Computed values

Q: What does r2SCAN give for PdSn7Si16O48 in P2, #3?
A: The E_form is -2.51 eV atom⁻¹.